La3Cu2Sn2 (Immm), (100) surface, 10.9 Å film
functional: LDA
magnetization M: 0.00 μ_B/atom

Pb4SnS4Se (010) surface (No. 44), 5.9 Å film
functional: HISS+SOC
E_vac − E_CBM: 3.11 eV

CaAuSb (P63mc), (10-10) surface, 16.1 Å film
functional: SG4
remark: doubtful: it includes the strain energy of another functional's geometry
surface energy σ: 0.90 J m⁻²

CaMnF5 (No. 15), point defect In_{Ca}, 1 in 4
functional: r2SCAN
remark: not the ground state
total magnetic moment per cell: 17 μ_B
largest on-site spin moment: 3.720 μ_B

γ-CuI (110) surface (No. 216), 6.3 Å film
functional: r2SCAN
E_vac − E_CBM: 3.80 eV
experiment: CuI (F-43m): electron affinity 3 eV

CoIrSb2O8 (P-1)
functional: PET-OMat-S (machine-learned potential)
θ_D from elastic constants: 449.0 K

TaMoAs2 (No. 164), point defect Ti_{Mo}, 1 in 9
functional: r2SCAN
mean density of states in a window of roughly ±0.4 eV centred on E_F: 0.416 states/eV per atom

Cd3S2Te (010) surface (No. 43), 6.4 Å film
functional: HSE06
theoretical minimum direct band gap: 2.590 eV

AlInB4N2Sb4 (Cm)
functional: MACE-MPA-0 (machine-learned potential)
bulk modulus B: 73 GPa

Zr3GeO8 (No. 121), point defect Re_{Zr} (4-fold site), 1 in 12
functional: r2SCAN
substitution energy E_sub: 8.58 eV

Pd2Te3 (11-20) surface (No. 148), 10.6 Å film
functional: r2SCAN
mean density of states in a window of roughly ±0.2 eV centred on E_F: 0.464 states/eV per atom

MoI3 (No. 59), point defect Te_{I} (site 2 of 4), 1 in 24
functional: HSE06
remark: doubtful: the cell may not be fully relaxed
largest on-site spin moment: 2.375 μ_B

TaMoN (No. 129), point defect B_{N}, 1 in 8
functional: r2SCAN+D3(BJ)+SOC
remark: doubtful
substitution energy E_sub: 1.84 eV

Zr5TaGe4 (No. 83), point defect Si_{Ge}, 1 in 12
functional: r2SCAN
mean density of states in a window of roughly ±0.4 eV centred on E_F: 0.596 states/eV per atom

Hf3Zr2C5 (110) surface (No. 139), 9.3 Å film
functional: r2SCAN+SOC
theoretical band gap: 0.00 eV

In2MnZnF6 (No. 225), point defect Cd_{Zn}, 1 in 4
functional: HSE06
total magnetic moment per cell: 20 μ_B
largest on-site spin moment: 4.469 μ_B